Simulation summary

formula  space group  case  method  remark  result
Mg6Ir2Ag  P-3m1  Al substituting for Mg (next to 4 Ir and 10 Mg), 1 in 24  HSE06  -  substitution energy E_sub -0.3 eV
Au6Zn8Ga  R-3  (0001) surface, 10.7 Å film  r2SCAN  -  γ_surf 1.0 J m-2
FrLiZnPo2  I-4m2  (100) surface, 4.6 Å film  r2SCAN  -  CBM depth below vacuum 3.0 eV
TlCdAsBr₆  #149  (112̄0)-oriented surface, 3.5 Å thick film  LDA  doubtful: it includes the strain energy of another functional's geometry  γ_surf 0.2 J m-2
Pt₃CuAl₆  #156  neutral boron interstitial (Bᵢ), vs. pure elements, 40 atoms/cell  r2SCAN+SOC  doubtful: it includes the strain energy of another functional's geometry  formation energy E_f 2.6 eV
ordered AgNbSe₂.₅S₀.₅  #38  -  r2SCAN  -  electronic DOS in a window of about ±0.4 eV centered on the Fermi energy 0.133 states/eV per atom; mixing energy relative to AgNbSe₃ and AgNbS₃ in the Cmcm structure -1.185 meV per atom
LaScO3  R-3  -  LAK  -  formation energy per atom -3.8 eV atom⁻¹
indium monoarsenide (InAs)  -  manganese substitutional on indium (MnIn), 6.25% Mn-doped  HSE06  doubtful: the k-mesh, or the interpolation on it, may be too coarse  net spin magnetisation per cell 2 Bohr magnetons; largest atomic spin magnetic moment 4.191 Bohr magnetons
TaNbSnO₆  #8  -  HSE06  -  formation energy per atom -2.5 eV atom⁻¹
PtPd4Bi  C2/m  (100) surface, 9.3 Å film  r2SCAN+SOC  -  electronic DOS in a window of about ±0.2 eV centered on the Fermi energy 0.687 states/eV per atom
Hf6RuIn2  P-62m  Ag substituting for In, 1 in 6  LDA  -  electronic DOS in a window of about ±0.4 eV centered on the Fermi energy 1.105 states/eV per atom
CeSbTe  -  (001) film, about 9 Å thick, with Se for the outermost Te  PBEsol+SOC  -  electronic DOS in a window of about ±0.2 eV centered on the Fermi energy 2.941 states/eV per atom; largest atomic spin magnetic moment 0.608 Bohr magnetons; maximum on-site orbital magnetic moment (absolute value) 0.931 Bohr magnetons
tricopper silicide (Cu₃Si)  #194  (0001)-oriented surface, 8.1 Å thick film  BEEF-vdW  doubtful  E_vac − EF 4.9 eV
triclinic cupric tungstate  -  indium substitutional on tungsten (InW), 1 out of 4  N12  not the ground state; doubtful: it includes the strain energy of another functional's geometry  substitution energy E_sub 6.8 eV
L12 Fe₃Pt  #221  silicon substitutional on platinum (SiPt), 1 out of 8  rMS-RPBEl  doubtful: it includes the strain energy of another functional's geometry  substitution energy E_sub -0.1 eV
In2AlN3  P-3m1  (10-10) surface, 13.6 Å film  r2SCAN  -  γ_surf 2.2 J m-2